Computed values

| Compound | Symmetry | System | Theory | Remark | Result |
|---|---|---|---|---|---|
| α-Al<sub>2</sub>O<sub>3</sub> | R-3c, No. 167 | nitrogen-zinc pair (N<sub>O</sub>–Zn<sub>Al</sub>) | PBE0 | N_O–Zn_Al(+4) may not be converged; the host may rearrange around N_O–Zn_Al(+3) | transition level above valence band (+4/+3) 0.50 eV |
| InAlN<sub>2</sub> | I-42d, No. 122 | vacant nitrogen site, chemical potentials set by the host's decomposition products | r2SCAN with HSE06 band edges | further charges may be stable | formation energy with Fermi level in mid gap 1.73 eV |
| CuAuIn2S4 | Fmm2 | Cr on Cu's site, in the growth that favours it most | r2SCAN with HSE06 band edges | - | formation energy with Fermi level at valence band top (charge +2) 0.42 eV; formation energy with Fermi level at valence band top (charge +1) 0.79 eV; formation energy with Fermi level at valence band top (charge 0) 2.09 eV |
| ZrCuSi<sub>2</sub> (001) surface | P4/nmm, No. 129 | terminated by 2 Cu, with Si beneath and, on the other side, Si-terminated, with Zr beneath | r2SCAN | - | mean surface energy 2.05 J/m²; mean tensile surface stress averaged over directions 0.7 N/m |
| Al<sub>2</sub>AsP | P-4m2, No. 115 | hydrogen in an interstitial position, under the most favorable growth conditions for the defect | r2SCAN with HSE06 band edges | - | formation energy with Fermi level in mid gap 1.86 eV |
| rhombohedral WS<sub>2</sub> | - | phosphorus incorporated on the sulfur sublattice, site at 0 0 0.42, multiplicity 3, Wyckoff letter a | r2SCAN+rVV10 with HSE06 band edges | - | transition level above valence band (0/-1) 0.09 eV; transition level below conduction band (0/-1) 1.51 eV |
| Ag<sub>2</sub>Pd(SO<sub>4</sub>)<sub>2</sub> (001) surface | P-1, No. 2 | O-terminated, with AgO beneath, from the bulk band edges | HSE06 | - | ionization potential 7.4 eV |
| Cu<sub>2</sub>CdSiSe<sub>2</sub>S<sub>2</sub> (101) surface | C2, No. 5 | Cu<sub>2</sub>CdSiSe<sub>2</sub>S<sub>2</sub>-terminated, with Cu<sub>2</sub>CdSiSe<sub>2</sub>S<sub>2</sub> beneath | r2SCAN | - | surface energy 0.5 J/m² |